Computed values

Formula & Case & Method & Remark & Energy relative to the bulk wurtzite (P63mc) phase and free H2O at 0 K [meV per cation] \\
\hline
8-cation-layer free-standing (100) slab of NaCl-type GaN (Fm-3m) & double-sided adsorption, 3 H$_{2}$O per side per (2×2) cell of 36 Å² & r2SCAN on r2SCAN+rVV10 geometries & not checked against measurements; it may have no barrier to the lower form; only metastable & 756.7 \\